With DFT (PBEsol), we obtain for NaCl-type CaO with 1 Mg substituted for Ca per 16 formula units (fully relaxed) (remark: not checked against measurements) an energy difference from 0.937 B1 CaO + 0.063 B1 MgO of 41.0 meV per formula unit.

With hybrid DFT (HSE06), we obtain for Si on Hf's site near the interface of monoclinic HfO2(001) on amorphous SiO2 (0.4 Å into monoclinic HfO2 from interface 2, site bonded to 7 O) (remark: one site in one model; a metastable level; includes a wider rearrangement of the stack; this method missed its lab check) a height of the +1/0 charge-state transition level above the valence band maximum of monoclinic HfO2 of 0.97 eV, a (+1/0) charge transition level below the CBM of monoclinic HfO2 of 4.71 eV, a trap energy ET − EV for the +1/0 transition, with respect to the a-SiO2 valence band of 1.59 eV, a depth of the (+1/0) defect level below the conduction band edge of amorphous SiO2 of 5.89 eV, a height of the 0/-1 charge-state transition level above the valence band maximum of monoclinic HfO2 of 5.47 eV and a (0/-1) charge transition level below the CBM of monoclinic HfO2 of 0.21 eV.

Calculations on the (Zr_{Y}–Zr_{Y}) defect complex in C-type Y2O3 (charge -1, spin 1/2, on the Y site with 6 O at a mean 2.28 Å and the Y site with 6 O at a mean 2.28 Å, about C1 symmetry, nucleus: Zr with 6 O at 2.16 to 2.26 Å, part of the defect and with the most spin) with PBEsol on HSE06 geometries (remark: hardly checked against measurements for such a metal; the orbital term is left out, and may be large; the isotropic part lacks core polarization) yield a ⁹¹Zr anisotropic hyperfine coupling constant b (A∥ = a + 2b) of -11.0 MHz.

Calculations on the point defect K_{Ga} in β-Ga2O3 (Ga site in a shell of 4 O, mean radius 1.84 Å, charge states +2 and +1 with net moments of 4 μB and 3 μB respectively, the +1 state being metastable) with hybrid DFT (HSE06) (remark: the same atoms are lower as another defect; the spin is unsure) yield a ΔQ in the one-dimensional configuration coordinate diagram (+2/+1) of 2.63 amu^½ Å and a maximum ionic displacement between the +2 and +1 charge states of 0.14 Å.

Calculations on gaseous Y(HCOO)Cp2 with ωB97X-D3(BJ) yield a permanent electric dipole moment (μ) of 0.61 D.

With RPBE ΔSCF on r²SCAN+rVV10 geometries, we obtain for an N atom (bonded to 2 C and Ta, and to Si of the surface) of intact adsorbed Ta(NMe2)5 on bare CoSi2(111), ending in a Si-Co-Si trilayer (coverage 0.91 per nm²) (remark: not checked against measurements; at best metastable, as a reacted form is lower) a core-level N 1s binding-energy shift (relative to N bonded to 2 C and Ta in gaseous Ta(NMe2)5, a mean over 5 such atoms, after adding the adsorbate-free surface's work function) of 1.22 eV.

With HSE06 (partly with r²SCAN force constants) + T-matrix, we obtain for P on N's site in beta-Si3N4 (space group P63/m) (6h N site, charge +1, 1 unpaired electron) (remark: not checked against measurements; the defect's scattering is probably a little low; a charged defect's resonance can depend on the cell's size; leaves out scattering by the defect's spin or reorientation; this method makes the pure crystal's conductivity far too high) a minimum resonant phonon-scattering frequency, sharp or broad, from the phase shifts δ(ω) of 3.0 THz.

Calculations on an O atom (in C6H17HfN2O; bonded to H and Hf, and to Zr of the surface) of the adsorbed product of the step O-Hf(NEtMe)3* + H2O → O-Hf(NEtMe)2(OH)* + HNEtMe (earlier: Hf(NEtMe)4 binds at O-H and loses NEtMe as HNEtMe) on hydroxylated monoclinic ZrO2(001), with 7.5 bridging OH per nm² (coverage 0.93 per nm²) with HSE06 ΔSCF on r²SCAN+rVV10 geometries (remark: not checked against measurements; the product may have lower forms) yield an O 1s binding energy shift relative to O bonded to 2 H in gas-phase H2O of -3.17 eV.

With PBEsol on r²SCAN+rVV10 geometries, we obtain for ferroelectric orthorhombic (Pca2_1) Hf0.5Zr0.5O2(001) sandwiched between CoAl(110) electrodes under short-circuit conditions (thickness = 8 cation planes, ordered alloy configuration, misfit strain applied to the CsCl-type CoAl electrodes, abrupt interfaces and a single domain assumed, polarization w.r.t. nonpolar cubic fluorite) (remark: the same calculation in HSE06 missed its lab check; the electrode is strained by up to 6.9%; sensitive to spin) an electron injection barrier at the electrode from which the polarization points away of 1.08 eV, a Schottky barrier for electrons ΦBn (P toward the contact) of 2.15 eV and a hole barrier Φh at the interface with positive bound polarization charge of 1.91 eV.

With hybrid DFT (HSE06), we obtain for the (Bi_{Si}–Te_{Si}) defect complex in Si (energetically preferred configuration in each charge state) a transition level ε(+/0) measured from the VBM of 1.04 eV, a dε(+1/0)/dP, referenced to the VBM of -11 meV/GPa and a d[EC − ε(+1/0)]/dP of -7 meV/GPa.

With ωB97M-V//r²SCAN+rVV10 with a CCSD(T) cluster correction, we obtain for the reaction O-H* + SbI3 → O-SbI2* + HI (first ligand exchange) on α-cristobalite SiO2(101) terminated by 4.9 non-geminal single silanol groups per nm² (1.63 nm² surface cell) (remark: not checked against measurements) a reactant adsorption energy (negative if bound) of -0.82 eV, a reaction energy from separated reactants to separated products of 0.36 eV, an energy of reaction from isolated reactants to adsorbed products, before any product desorbs of 0.04 eV and an E_des of the gaseous product of 0.32 eV.

With DFT (r2SCAN), we obtain for an excess Pd atom in non-crystalline Ta40W35Si25 (initially placed in the largest voids and relaxed, averaged over sites) (remark: this method missed its lab check; a learned potential made the glass; other atoms move most in some hops; the glass settled further at some sites; single hops understate the barrier to diffusion) a lowest barrier for a single hop of 1.37 eV and a solution energy at the transition state of the lowest-barrier hop (bulk Pd reference) of 1.54 eV.

With r²SCAN ΔSCF on HSE06 geometries, we obtain for an O atom (bonded to 2 Si at 1.64 to 1.65 Å with an angle of 113°; 3.2 Å from the defect's centre; 5.2 Å into the amorphous SiO2 from the interface) at an O vacancy with added H (charge +1; 5.7 Å into the amorphous SiO2 from the interface) in a stack of model 2 of an amorphous SiO2 film on amorphous InGaZnO4 (remark: atoms' shifts narrowly missed their lab check; one small model of the interface) a defect-induced shift in the O 1s binding energy of the same atom of 0.77 eV.

Calculations on Cd on Si's site in zinc-blende SiGe (space group F-43m) (an ordered alloy, charge 0, spin 1, about C3v symmetry, nucleus: Si with 4 Ge at 2.37 to 2.41 Å, 4.79 Å from the atom with the most spin, mean of 3 alike) with r²SCAN on HSE06 geometries (remark: the ground state is unsure; probably depends on the cell's size) yield a N↑ − N↓ in the atom's Voronoi cell of 0.015 electrons.

Calculations on the etch reaction CoCl2(s) + H2O(g) → CoCl(OH)(g) + HCl(g) of bulk CoCl2 (space group R-3m) with RPBE//r²SCAN+rVV10 (remark: only r2SCAN+rVV10 has a lab check's verdict) yield a ΔE_overall per atom removed of 1.54 eV.

With PBEsol on r²SCAN geometries, we obtain for Bi diffusion via vacancies in hexagonal MoC (space group P-6m2) (C-site species + V_C pair, chemical-potential range cut off by elemental precipitation or spontaneous vacancies, stability against other compounds not imposed) (remark: the same calculation in r2SCAN missed its lab check; diffusion in real samples may be far faster) a Q with thermal equilibrium vacancies (Mo-rich limit) of 4.93 eV and a Q with thermal equilibrium vacancies (C-rich limit) of 5.38 eV.

Calculations on a free-standing (0001) nanofilm (thickness 1.39 nm) of hexagonal Ti (space group P63/mmc) (6 atomic layers thick, [11-20] transport direction, T = 300 K) with RPBE on rescaled r²SCAN geometries (remark: not checked against measurements; functionals differ widely on its moments) yield a conductance per unit width in the ballistic limit (Fermi energy shifted by -0.2 eV) of 10.9 G₀/nm, a conductance per unit width in the ballistic limit (Fermi energy shifted by -0.1 eV) of 10.1 G₀/nm, a conductance per unit width in the ballistic limit (Fermi energy shifted by +0.1 eV) of 13.9 G₀/nm and a conductance per unit width in the ballistic limit (Fermi energy shifted by +0.2 eV) of 18.3 G₀/nm.

Calculations on a Zn atom (bonded to 4 O at 1.91 to 2.04 Å) in amorphous gallium-zinc oxide (1:1 Ga:Zn) (quenched structure 6, no defects) with LAK on r²SCAN geometries (remark: such values missed their lab check; a learned potential made the glass) yield a ⁶⁷Zn quadrupole coupling constant (C_Q) of -17.1 MHz.

Calculations on the aqueous cleavage of the Si-N bond of Si(OH)F2-NHSiH3 (a cluster model of silicon nitride) by HF2⁻ with NH4⁺ (3 further explicit waters, etchant at 1 mol/L, its parts already together, associative path) with ωB97M-V/C-PCM//B3LYP-D4 (remark: this method missed its lab check; the change with temperature is unreliable; ωB97M-V's Si-N barriers are far below those from measured etch rates) yield a log₁₀(k_TST/s⁻¹) per bond (80 °C, [preassociated etchant] = 1 M) of 6.8.

Calculations on the (Ba_{Hf}–C_{O}) defect complex in baddeleyite-type HfO2 (charge +1, spin 1/2, on the O site with 3 Hf at a mean 2.08 Å, about C1 symmetry, nucleus: Hf with 7 O at 2.03 to 2.24 Å and 1 C at 2.46 Å, 2.46 Å from the atom with the most spin) with r²SCAN on HSE06 geometries (remark: this charge is never the stable one) yield a N↑ − N↓ in the atom's Voronoi cell of 0.043 electrons.

With RPBE on r²SCAN geometries, we obtain for Nb-for-Zr substitution in amorphous Ru50Zr50 (avg. over sites) (remark: not checked against measurements; a learned potential made the glass; only 1 site gave a value) an E_sub (vs. bulk Nb and bulk Zr) of 0.66 eV.

With DFT-LDA, we obtain for polar orthorhombic (Pca21) HfO2 with Si on 3.12% of the cation sites and Ce on 3.12% of the cation sites (stress-free, one quasi-random Hf30SiCeO64 cell, uniform polarization reversal with the polar and spacer layers swapping roles) (remark: not checked against measurements; another path to the same state is lower) an energy barrier for polarization reversal of 102.9 meV per formula unit.

With PBE0-D3(BJ)//ωB97X-D3(BJ), we obtain for the reactant-side complex (gas-phase protolysis, Ta(CH3)3Cl2 + N2H4 → Ta(NH2NH)(CH3)2Cl2 + CH4) (singlet state) (remark: not checked against measurements) a relative enthalpy at 298 K (vs. separated reactants) of -54.3 kJ mol⁻¹.

Calculations on H* transfer to an acac ligand of Mo(acac)2* giving Mo(acac)* + Hacac* on Mo(111) (Hacac: acetylacetone (enol), acac: acetylacetonate) with harmonic transition-state theory on optB88-vdW//rev-vdW-DF2 (remark: the same calculation in rev-vdW-DF2 missed its lab check on barriers; a much lower path may exist; only an estimate, as no saddle converged) yield a log10 of the forward rate constant in s⁻¹ at 200 °C, per site at unit coverages of -31.9, a log10 of the forward rate constant in s⁻¹ at 300 °C, per site at unit coverages of -24.1, a log10 of the forward rate constant in s⁻¹ at 400 °C, per site at unit coverages of -18.6 and a log10(k_rev/s⁻¹) at 300 °C, per site at unit coverages of -14.8.

With hybrid DFT (HSE06), we obtain for interstitial O near the interface of amorphous HfO2 on amorphous InGaZnO4 (1.1 Å into the amorphous HfO2 from interface 2, bonded to 1 Hf + 1 O + 1 Zn at charge +2, bonded to 3 Hf at charge -2) (remark: one site in one model; this method missed its lab check; includes rebonding) a ΔQ = (Σ mi ΔR_i²)^½ between charge states 0 and -2 of 11.3 amu^½ Å.

Calculations on the recoil ejection of Si from the surface of bare 4H-SiC(11-20) (kick along the outward normal to the Si atom, which has 3 Si-C bonds to the surface and lies 0.23 Å below the highest atom, 1.07 nm² cell at 0 K) with HSE06 on r²SCAN geometries (remark: not checked against measurements) yield a single-point removal energy of neutral Si with no geometry optimization of 11.39 eV.

Calculations on an F atom (in FN; bonded to N) of reacted NF3 (split into FN (on Cu) and 2 × F (on Cu)) on clean Cu(100) surface (surface coverage 0.99 nm⁻²) with r²SCAN ΔSCF on r²SCAN+rVV10 geometries (remark: not checked against measurements; other products may be lower) yield a BE(F 1s) + Φ(adsorbate-free surface) − BE(F 1s, F bonded to N in NF3 gas) of -6.59 eV, a F 1s BE shift, initial-state part (adsorbate-free surface WF added, reference: F bonded to N in gas-phase NF3) of -2.43 eV and a F 1s BE shift due to final-state effects, referenced to F bound to N in NF3 vapor (WF of the adsorbate-free surface added to the BE) of -4.16 eV.

Calculations on gaseous Mn(CO)5 (name: pentacarbonylmanganese) with binary-encounter-Bethe (BEB) theory on G0W0 levels//ωB97X-D3(BJ) (remark: not checked against measurements) yield a peak electron-impact TICS of 18.7 Å² and an electron energy at the ionization cross section maximum of 96 eV.

Calculations on the reaction WCl5 → WCl4* + Cl* (dissociative adsorption) on bare Ta(110) (1.23 nm² cell) with r²SCAN+rVV10 (remark: not checked against measurements; other bonds change too) yield a reaction energy relative to the separated reactants of -9.87 eV.

With hybrid DFT (HSE06), we obtain for the point defect Cu_{i} in stibnite Sb2S3 (remark: a lower state may be missing; less sure for a partly filled d or f shell; this method missed its lab check) a transition level ε(+/-) measured from the VBM of 1.42 eV and a transition level ε(+/-) measured down from the CBM of 0.42 eV.

With DFT-LDA, we obtain for cerium-doped ZrO2, antipolar orthorhombic phase (Pbca), dopant concentration 12.5% of cation sites (εxx = εyy = -2% referred to the polar phase's (001) plane, this phase's own lowest-energy orientation, one SQS realization, Zr28Ce4O64) (remark: not checked against measurements) a computed VBM–CBM gap (counting any defect levels) of 2.20 eV.

With DFT (r2SCAN), we obtain for Be diffusion via vacancies in tetragonal Ru2Al3 (space group I4/mmm) (Ru-site substitutional–vacancy pair, vacancy also on the Ru site) a magnetic moment of Be at the transition state of 0 Bohr magnetons, a saddle-point relaxation volume of 4.3 Å³, a shortest Be–Al separation in the transition-state geometry of 2.10 Å and a shortest Be–Ru separation in the transition-state geometry of 2.63 Å.